Simulation summary

monoclinic PtNiSe$_{4}$ in P2/m, no. 10
functional: HSE06+D3(BJ)
lowest optical phonon at the zone centre (negative if imaginary): 94.31 cm⁻¹

L21 MnIr$_{2}$Al
functional: vdW-DF2
lowest optical phonon at the zone centre (negative if imaginary): 132.1 cm⁻¹

TaNbCu3Ru3 in P4mm
functional: r2SCAN
lowest optical phonon at the zone centre (negative if imaginary): 98.29 cm⁻¹

CoCuSn2 in I-4m2
functional: HSE06
remark: doubtful: the run may have ended in a false, metastable or unconverged electronic or spin state
lowest optical phonon at the zone centre (negative if imaginary): 47.47 cm⁻¹